TaTiPN (I-4m2) / DFT-LDA (remark: doubtful: the cell and its end members may not have kept one structure) / formation energy referenced to the P4/mmm phases of TaTiN2 and TaTiP2: 329.2 meV atom⁻¹
Ta2Ti2P3N (I4/mmm) / r²SCAN+rVV10 (remark: doubtful: it includes the strain energy of another functional's geometry) / formation energy referenced to the P4/mmm phases of TaTiN2 and TaTiP2: 195.6 meV atom⁻¹
Ta2Ti2PN3 (I4/mmm) / DFT-LDA (remark: doubtful: the cell and its end members may not have kept one structure) / formation energy referenced to the P4/mmm phases of TaTiN2 and TaTiP2: 284.6 meV atom⁻¹